Ta3NbRu2 (space group Amm2) | PBEsol | atomic volume 16.2 Å^3/atom
monoclinic Mo1 S3 Se5 Ta2 W1 (space group Cm) | rev-vdW-DF2 | ΔHf -0.85 eV atom⁻¹
Cu3AgO4 (space group Fmmm) | SevenNet-0 (machine-learned potential) | atomic volume 12.1 Å^3/atom
orthorhombic Al1 As3 Ga1 In2 N1 (space group Aem2) | r2SCAN | atomic volume 21.8 Å^3/atom
(100) orthorhombic Pt1 Sn1 Te1 surface (space group Pca21), thickness t = 6.5 Å | PBEsol | near-Fermi-level density of states (DOS, window half-width ≈ 0.2 eV) 0.264 states/eV per atom
tetragonal Bi1 La1 Pd6 (space group P4/mmm), neutral palladium self-interstitial (Pd_i), 32 atoms per supercell, pure elements as reference | PET-OMAD-S (machine-learned potential) | E_form 1.58 eV
YNb2Pd9 (space group P4/mmm), neutral Nb vacancy, 24-atom cell | PBEsol | near-Fermi-level density of states (DOS, window half-width ≈ 0.4 eV) 0.422 states/eV per atom
(110) tetragonal Pd5 Sc4 Zr1 surface (space group P4/mmm), thickness t = 9.1 Å | r2SCAN | vacuum work function 3.61 eV
CaCuW2O8 (space group P-1), neutral H interstitial, 36-atom cell, from the pure elements | r2SCAN (remark: doubtful) | E_form -0.52 eV
B4 C1 O4, thin (110)-oriented layer, thickness ≈ 12 Å, indices referred to the ordered cell | BLYP | ionization potential 6.79 eV
LaYNi4Sn2 (space group P-6m2), (11-20) surface, 10.9 Å film | vdW-DF2 (remark: doubtful: it includes the strain energy of another functional's geometry) | surface formation energy 0.90 J m-2
orthorhombic Fe2 Pd7 (space group Fmmm) | PBEsol | near-Fermi-level density of states (DOS, window half-width ≈ 0.4 eV) 0.851 states/eV per atom | spin polarization near EF -38.89 % | largest local spin magnetic moment μ_spin 3.255 μB